First-principles data

Crystal	Space group	Case	Functional	Remark	Result
zinc-blende boron antimonide	-	carriers: both	a model fitted to full electron-phonon transport (PBEsol, on bands fitted to HSE06's, with spin-orbit coupling)	-	highest direction-averaged electron power factor (PF), modelled by a fit to full matrix elements 64 μW/(cm K²); p-type PF_max (averaged over directions, model fitted to full electron-phonon matrix elements) 88 μW/(cm K²)
Zn2MgO3	Immm, no. 71	carriers: electrons	a model fitted to full electron-phonon transport (PBEsol, on bands fitted to HSE06's)	-	highest direction-averaged electron power factor (PF), modelled by a fit to full matrix elements 4.3 μW/(cm K²)
BeSi5C4N2	P-4m2	carriers: electrons	a model fitted to full electron-phonon transport (PBEsol, on bands fitted to HSE06's)	-	highest direction-averaged electron power factor (PF), modelled by a fit to full matrix elements 87 μW/(cm K²)
Ag2BeGeSe4	I-4	carriers: electrons	a model fitted to full electron-phonon transport (PBEsol, on bands fitted to HSE06's)	-	highest direction-averaged electron power factor (PF), modelled by a fit to full matrix elements 9.0 μW/(cm K²)
ordered Ge0.5Si0.5C	P-4m2, no. 115	carriers: electrons	a model fitted to full electron-phonon transport (PBEsol, on bands fitted to HSE06's, with spin-orbit coupling)	-	highest direction-averaged electron power factor (PF), modelled by a fit to full matrix elements 61 μW/(cm K²)
chalcopyrite copper thiogallate	-	carriers: both	a model fitted to full electron-phonon transport (PBEsol, on bands fitted to HSE06's)	-	highest direction-averaged electron power factor (PF), modelled by a fit to full matrix elements 9.2 μW/(cm K²)
GaBe2CuS4	I-4, no. 82	carriers: electrons	a model fitted to full electron-phonon transport (PBEsol, on bands fitted to HSE06's)	-	highest direction-averaged electron power factor (PF), modelled by a fit to full matrix elements 8.7 μW/(cm K²)
ZnCdPrKS4	P3m1, no. 156	carriers: electrons	a model fitted to full electron-phonon transport (PBEsol, on bands fitted to HSE06's)	-	highest direction-averaged electron power factor (PF), modelled by a fit to full matrix elements 5.7 μW/(cm K²)
ordered BaSn2Te2.5S0.5	P-3m1, no. 164	carriers: both	a model fitted to full electron-phonon transport (PBEsol, on bands fitted to HSE06's, with spin-orbit coupling)	-	highest direction-averaged electron power factor (PF), modelled by a fit to full matrix elements 6.3 μW/(cm K²); p-type PF_max (averaged over directions, model fitted to full electron-phonon matrix elements) 8.8 μW/(cm K²)
AlAs (aluminium arsenide)	-	carriers: electrons	a model fitted to full electron-phonon transport (PBEsol, on bands fitted to HSE06's)	not converged	highest direction-averaged electron power factor (PF), modelled by a fit to full matrix elements 34 μW/(cm K²)
columbite-type tin(IV) oxide	-	carriers: electrons	a model fitted to full electron-phonon transport (PBEsol, on bands fitted to HSE06's)	-	highest direction-averaged electron power factor (PF), modelled by a fit to full matrix elements 4.5 μW/(cm K²)
In2GaAlSe4	P3m1	carriers: electrons	a model fitted to full electron-phonon transport (PBEsol, on bands fitted to HSE06's)	-	highest direction-averaged electron power factor (PF), modelled by a fit to full matrix elements 5.5 μW/(cm K²)
HoLiS2	P-42_1m, no. 113	-	a model fitted to full electron-phonon transport (PBEsol, on bands fitted to HSE06's)	-	highest direction-averaged electron power factor (PF), modelled by a fit to full matrix elements 2.4 μW/(cm K²)
RhGa3Zn2O8	R-3m, no. 166	carriers: electrons	a model fitted to full electron-phonon transport (PBEsol, on bands fitted to HSE06's)	-	highest direction-averaged electron power factor (PF), modelled by a fit to full matrix elements 4.4 μW/(cm K²)
In2ZnGeN4	I-42m, no. 121	carriers: electrons	a model fitted to full electron-phonon transport (PBEsol, on bands fitted to HSE06's)	-	highest direction-averaged electron power factor (PF), modelled by a fit to full matrix elements 14 μW/(cm K²)
ScAgO2	P6_3/mmc, no. 194	carriers: electrons	a model fitted to full electron-phonon transport (PBEsol, on bands fitted to HSE06's)	-	highest direction-averaged electron power factor (PF), modelled by a fit to full matrix elements 5.8 μW/(cm K²)
2H-molybdenum(IV) selenide	-	-	a model fitted to full electron-phonon transport (PBEsol, on bands fitted to HSE06's, with spin-orbit coupling)	-	highest direction-averaged electron power factor (PF), modelled by a fit to full matrix elements 34 μW/(cm K²)
Si11As4	F-43m, no. 216	carriers: both	a model fitted to full electron-phonon transport (PBEsol, on bands fitted to HSE06's, with spin-orbit coupling)	-	highest direction-averaged electron power factor (PF), modelled by a fit to full matrix elements 74 μW/(cm K²); p-type PF_max (averaged over directions, model fitted to full electron-phonon matrix elements) 44 μW/(cm K²)
wurtzite carborundum	-	carriers: both	a model fitted to full electron-phonon transport (PBEsol, on bands fitted to HSE06's)	-	highest direction-averaged electron power factor (PF), modelled by a fit to full matrix elements 79 μW/(cm K²)
BiTbO3	R3c, no. 161	-	a model fitted to full electron-phonon transport (PBEsol, on bands fitted to HSE06's)	-	highest direction-averaged electron power factor (PF), modelled by a fit to full matrix elements 5.3 μW/(cm K²)
AlZn2SbS2	Cmc2_1, no. 36	carriers: electrons	a model fitted to full electron-phonon transport (PBEsol, on bands fitted to HSE06's)	-	highest direction-averaged electron power factor (PF), modelled by a fit to full matrix elements 6.7 μW/(cm K²)
ordered In0.25Ga0.75N	I-42m, no. 121	carriers: electrons	a model fitted to full electron-phonon transport (PBEsol, on bands fitted to HSE06's)	-	highest direction-averaged electron power factor (PF), modelled by a fit to full matrix elements 20 μW/(cm K²)
SnSr4O6	R-3c, no. 167	-	a model fitted to full electron-phonon transport (PBEsol, on bands fitted to HSE06's)	-	highest direction-averaged electron power factor (PF), modelled by a fit to full matrix elements 2.0 μW/(cm K²)
2H-tungsten(IV) selenide	P6_3/mmc, no. 194	-	a model fitted to full electron-phonon transport (PBEsol, on bands fitted to HSE06's, with spin-orbit coupling)	-	highest direction-averaged electron power factor (PF), modelled by a fit to full matrix elements 35 μW/(cm K²)
orthorhombic calcium metagermanate perovskite	-	carriers: electrons	a model fitted to full electron-phonon transport (PBEsol, on bands fitted to HSE06's)	-	highest direction-averaged electron power factor (PF), modelled by a fit to full matrix elements 4.4 μW/(cm K²)
Zn2AsN3	Cmc2_1, no. 36	carriers: electrons	a model fitted to full electron-phonon transport (PBEsol, on bands fitted to HSE06's)	-	highest direction-averaged electron power factor (PF), modelled by a fit to full matrix elements 9.4 μW/(cm K²)
TmTlTe2	R-3m, no. 166	carriers: electrons	a model fitted to full electron-phonon transport (PBEsol, on bands fitted to HSE06's)	-	highest direction-averaged electron power factor (PF), modelled by a fit to full matrix elements 22 μW/(cm K²)
InGaO3	R3c	carriers: electrons	a model fitted to full electron-phonon transport (PBEsol, on bands fitted to HSE06's)	-	highest direction-averaged electron power factor (PF), modelled by a fit to full matrix elements 4.4 μW/(cm K²)
BSe	P-3m1	carriers: electrons	a model fitted to full electron-phonon transport (PBEsol, on bands fitted to HSE06's)	not converged	highest direction-averaged electron power factor (PF), modelled by a fit to full matrix elements 70 μW/(cm K²)
ordered CuAlTe1.5Se0.5	C2, no. 5	-	a model fitted to full electron-phonon transport (PBEsol, on bands fitted to HSE06's, with spin-orbit coupling)	-	highest direction-averaged electron power factor (PF), modelled by a fit to full matrix elements 12 μW/(cm K²)
Be2CuBS4	I-42m, no. 121	carriers: electrons	a model fitted to full electron-phonon transport (PBEsol, on bands fitted to HSE06's, with spin-orbit coupling)	-	highest direction-averaged electron power factor (PF), modelled by a fit to full matrix elements 19 μW/(cm K²)